First-principles data

the aqueous equilibrium [Sc(OH)(H2O)5]²⁺ ⇌ [Sc(OH)2(H2O)4]⁺ + H⁺ was studied in ωB97M-V/SMD//B3LYP-D4 with 12 explicit outer waters plus a DLPNO-CCSD(T) correction found without them (remark: the same calculation in ωB97M-V/SMD missed its lab check; the method's mean absolute error on like measurements is 1.9 log units), where its pK_a at 25 °C equals 6.8.
Within PBE0-D3(BJ)/SMD//B3LYP-D4 with 12 explicit outer waters, the reaction [Cu(NO3)(H2O)3](aq) ⇌ [Cu(NO3)(OH)(H2O)]⁻(aq) + H2O + H⁺(aq) (ligand, in any protonation state: nitrate) (remark: the same calculation in ωB97M-V/SMD missed its lab check; the method's mean absolute error on like measurements is 2.2 log units) is found to have a pK_a at 25 °C of 6.8.